Compound	Symmetry	Theory	Shear modulus μ [GPa]	Tensile modulus [GPa]	Poisson ratio	Mass density [g/cm^3]	Bulk modulus B [GPa]	Universal anisotropy index A^U
Nb<sub>4</sub>Fe<sub>2</sub>N	Fd-3m	DFT (r2SCAN)	110	281	0.28	8.28	211	0.01